[DFT-PBEsol] AlNi2Mg (P63/mmc, No. 194): DOS near E_F (about ±0.2 eV) = 0.575 states/eV per atom, G_Hill = 53.14 GPa, isotropic Young's modulus in the Voigt–Reuss–Hill (VRH) scheme = 136.7 GPa, elastic tensor component C11 = 218.0 GPa, elastic tensor component C12 = 91.60 GPa, elastic tensor component C13 = 58.62 GPa
[DFT-PBEsol] Zn2CdS3 (I-4m2, No. 119), -1.5% biaxial strain in the (001) plane: atomic volume = 20.7 Å^3/atom